We ran r²SCAN on HSE06 geometries on chlorine substituting for nitrogen (Cl_N) in wurtzite AlN (charge -1, spin 1/2, about Cs symmetry, nucleus: Al with 4 N at 1.87 to 1.90 Å, 5.22 Å from the atom with the most spin, mean of 2 alike) (remark: the isotropic part lacks core polarization) and found that its ²⁷Al isotropic hyperfine coupling constant is 11.9 MHz and its ²⁷Al anisotropic hyperfine constant b (A∥ = a + 2b) is 0.53 MHz. We ran PBEsol on HSE06 geometries on an iron interstitial (Feᵢ) in sapphire (Al₂O₃) (charge +1, spin 3/2, about Ci symmetry, nucleus: Al with 6 O at 1.83 to 2.03 Å, 2.82 Å from the atom with the most spin, mean of 2 alike) (remark: the isotropic part lacks core polarization) and found that its ²⁷Al isotropic hyperfine coupling constant is 0.83 MHz and its ²⁷Al anisotropic hyperfine constant b (A∥ = a + 2b) is 0.81 MHz.